Computed values

| crystal | symmetry | system | functional | remark | result |
|---|---|---|---|---|---|
| bare Mo(110) | - | C atom (in C5MoO5; bonded to O and Mo, and to 3 Mo of the surface; one of 3 alike) of the adsorbed product of the step Mo(CO)6 → Mo(CO)5* + CO*, coverage 0.89 per nm² | PBEsol ΔSCF on r2SCAN+rVV10 geometries | not checked against measurements; the product may have lower forms | C 1s core-level shift (work function of the adsorbate-free surface added) with respect to C bound to O and Mo in gaseous molybdenum hexacarbonyl -3.83 eV |
| hydroxylated monoclinic HfO2(-111), with 2.3 terminal OH and 2.3 bridging OH per nm² | - | C atom (in CH3O3S; bonded to 3 H and S) of reacted MeSO3H (split into CH3O3S (on Hf) and H (on O)), coverage 0.76 per nm² | PBEsol ΔSCF on r2SCAN+rVV10 geometries | not checked against measurements; other products may be lower | C 1s core-level shift relative to C bonded to 3 H and S in gas-phase MeSO3H -1.48 eV |
| amorphous SiO2 with a surface OH density of 4.1 nm⁻² | - | C atom (in C8H11O2Si; bonded to 3 H and O; one of 2 alike) of the adsorbed product of the step O-H* + SiPh(OMe)3 → O-SiPh(OMe)2* + MeOH, 0.69 nm⁻² coverage | PBEsol ΔSCF on r2SCAN+rVV10 geometries | not checked against measurements; one small patch, and a learned potential made the glass; the surface is metastable, as it has a lower form; the product may have lower forms | core-level C 1s binding-energy shift (relative to C bonded to 3 H and O in gaseous SiPh(OMe)3) 0.19 eV |
| β-Si3N4 | P6_3/m | C substitutional on Si adjacent to a P substitutional on Si (CSi–PSi), charge -1, atom: C with 3 N at 1.51 to 1.53 Å and 1 Si at 1.95 Å, part of the defect | r2SCAN ΔSCF | such values missed their lab check | C 1s BE shift referenced to the carbon-on-silicon defect with charge 0 -4.10 eV; initial-state C 1s binding-energy shift with respect to the C_Si defect with charge 0 -4.09 eV; C 1s XPS shift due to final-state effects (referenced to carbon substituting for silicon in the 0 charge state) -0.01 eV |
| bare α-Al2O3(0001) | - | C atom (bonded to H and 2 C) of intact adsorbed thiophene, coverage 0.73 per nm² | HSE06 ΔSCF on r2SCAN+rVV10 geometries | not checked against measurements | core-level C 1s binding-energy shift (relative to C bonded to H and 2 C in gaseous thiophene) 0.11 eV |
| clean (100)-oriented TiN surface | - | C atom (bonded to 3 H and C; one of 2 alike) of intact adsorbed AlMe2(OiPr), 0.86 nm⁻² coverage | PBEsol ΔSCF on r2SCAN+rVV10 geometries | not checked against measurements; the hole is probably overscreened in this small cell | core-level C 1s binding-energy shift (relative to C bonded to 3 H and C in gaseous AlMe2(OiPr), after adding the adsorbate-free surface's work function) -1.57 eV |
| bare Ru(0001) slab | - | C atom (bonded to H, 2 C and Pt; one of 2 alike) of intact adsorbed Pt(MeCp)Me3, 0.99 nm⁻² coverage | PBEsol ΔSCF on r2SCAN+rVV10 geometries | not checked against measurements; partly dissociated, with a bond stretched by over 18%; at best metastable, as a reacted form is lower | core-level C 1s binding-energy shift (relative to C bonded to H, 2 C and Pt in gaseous Pt(MeCp)Me3, 1.41, 1.43 and 2.33 Å from its heavy neighbours, after adding the adsorbate-free surface's work function) -0.81 eV |
| Si | - | C at a substitutional site adjacent to Sn at a substitutional site (CSi–SnSi), charge 0, atom: C with 3 Si at 1.98 Å and 1 Sn at 2.28 Å, part of the defect | PBEsol ΔSCF on r2SCAN geometries | such values missed their lab check; one k-point can split like atoms by about 0.3 eV | C 1s BE shift referenced to the carbon-on-silicon defect with charge 0 -0.26 eV |
| clean (110)-oriented RuAl surface | - | C atom (in C4H4S; bonded to H and C, and to Al and 2 Ru of the surface) of reacted thiophene (rearranged), 1.00 nm⁻² coverage | PBEsol ΔSCF on r2SCAN+rVV10 geometries | not checked against measurements; other products may be lower | core-level C 1s binding-energy shift (relative to C bonded to H, C and S in gaseous thiophene, after adding the adsorbate-free surface's work function) -2.17 eV |
| Ir(111), with a quarter layer of O in fcc hollows (2×2) | - | C atom (in C4F5; bonded to F and C, and to O of the surface) of reacted hexafluorobutadiene (split into F (on Ir) and C4F5 (on Ir and O)), coverage 0.98 per nm² | RPBE ΔSCF on r2SCAN+rVV10 geometries | not checked against measurements; other products may be lower | vacuum-referenced C 1s binding-energy shift (work function of the adsorbate-free surface added) vs. gas-phase C4F6 (C bonded to 2 F and C) -2.64 eV |
| pristine CoSi2(111) terminated by a complete Si–Co–Si triple layer | - | C atom (bonded to 3 H and N; one of 6 alike) of intact adsorbed ZrCp(NMe2)3, 0.91 nm⁻² coverage | RPBE ΔSCF on r2SCAN+rVV10 geometries | not checked against measurements | C 1s BE shift (adsorbate-free surface WF added, ref. C bonded to 3 H and N in ZrCp(NMe2)3 gas) -0.28 eV |
| amorphous InGaZnO4 with a surface OH density of 6.9 nm⁻² | - | C atom (bonded to H and 2 C; one of 5 alike) of intact adsorbed aniline, 0.86 nm⁻² coverage | HSE06 ΔSCF on r2SCAN+rVV10 geometries | not checked against measurements; one small patch, and a learned potential made the glass; the surface is metastable, as it has a lower form | core-level C 1s binding-energy shift (relative to C bonded to H and 2 C in gaseous aniline, 1.39 and 1.39 Å from its heavy neighbours) 0.20 eV |
| beta-Ga2O3 | C2/m | C on O's site next to a vacancy of O, charge 0, on the Ga site with 4 O at 1.84 to 1.87 Å, the O site with 3 Ga at 1.84 to 1.94 Å and the O site with 4 Ga at 1.87 to 2.07 Å, atom: C with 4 Ga at 1.92 to 1.96 Å, part of the defect | HSE06 ΔSCF on r2SCAN geometries | such values missed their lab check | ΔEB(C 1s) relative to C_i (q = +4) -11.08 eV |
| monoclinic HfO2(001) sandwiched between Ti3AlC(001) electrodes | - | C atom (bonded to 6 Ti at 2.02 to 2.16 Å; 4.0 Å from the defect's centre; 2.0 Å into the electrode from the electrode's outer plane) at O on C's site (2.1 Å into the electrode from the electrode's outer plane) in a stack | PBEsol ΔSCF on r2SCAN geometries | atoms' shifts narrowly missed their lab check; one small model of the interface; the stack's own moments are left out | C 1s CLS vs. the same atom with the defect absent 0.03 eV; initial-state C 1s binding energy shift relative to the same atom in the defect-free structure 0.03 eV; final-state contribution to the C 1s core-level shift relative to the same atom without the defect 0.00 eV |
| 4H-SiC | - | O substitutional on C (OC), 4H polytype, charge 0, on the C site with 4 Si at 1.89 Å, atom: C with 4 Si at 1.90 to 1.91 Å, 3.1 Å from the defect | HSE06 ΔSCF on r2SCAN geometries | such values missed their lab check | C 1s XPS chemical shift vs. the equivalent site in the defect-free crystal 0.33 eV; C 1s core-level binding energy shift relative to the average over C sites in the perfect crystal 0.30 eV |